Simulation summary

| crystal | functional | energy from the start [eV] |
|---|---|---|
| Si: the Si(001) surface with 2 Sn and 1 H added, structure d54dd6 | PBEsol | -0.66 |